First-principles data

With r²SCAN, we obtain for an In atom (neighbours O at 2.06, 2.09, 2.11 and 2.17 Å; nearest metal Zn at 2.98 Å; 2.07 Å from the defect) at an O vacancy (charge +1; the missing O was bonded to 3 In and 1 Ga; nearest metals In at 2.1 Å, In at 2.2 Å, In at 2.3 Å, Ga at 2.3 Å and Ga at 3.3 Å) in amorphous form of InGaZnO4 (remark: not checked against measurements; a learned potential made the glass; it may ionize in a larger cell; this method's Ga and In couplings were 30 to 70% too small in two measured radicals; the isotropic part lacks core polarization; this form is never the stable one in HSE06) an isotropic ¹¹⁵In hyperfine coupling of 879 MHz, a principal ¹¹⁵In hyperfine value (smallest in size) of 845 MHz, a principal ¹¹⁵In hyperfine value (middle in size) of 849 MHz and a principal ¹¹⁵In hyperfine value (largest in size) of 943 MHz.